Computed values

* ordered GeSe$_{0.75}$S$_{0.25}$ (P$\bar{1}$), interstitial zinc atom, atomically ordered alloy: HSE nearest-neighbour Zn–Se distance, charge state +2 2.41 Å, nearest-neighbour Zn–S distance, charge state 0 2.30 Å